Within r²SCAN+rVV10, the reaction O-Y(C5H5)2* + H2O → O-Y(C5H5)(OH)* + CpH (co-reactant's ligand exchange; following O-H* + YCp3 → O-Y(C5H5)2* + CpH; the grafted Y is bonded to one O and one OH of the surface) on α-cristobalite SiO2(101) with 4.9 single silanols per nm² (1.63 nm² cell) is found to have an E_HOMO − E_vac of the slab before the reaction step of -5.62 eV, a lowest unoccupied eigenvalue of the slab prior to the step (E_vac = 0) of -1.59 eV, an out-of-plane dipole moment change per cell from the starting surface to the transition state (outward positive) of 0.72 e Å and a Hirshfeld atomic charge q of the Y reaction center at the transition state of 0.76 e.